Crystal	Symmetry	Method	Wire-grid extinction ratio at 365 nm [dB]	Wire-grid transmittance at 365 nm [%]
Al2BiSb	I-42d, no. 122	Meep, on r2SCAN+rVV10 with the gap of HSE06	37.3	55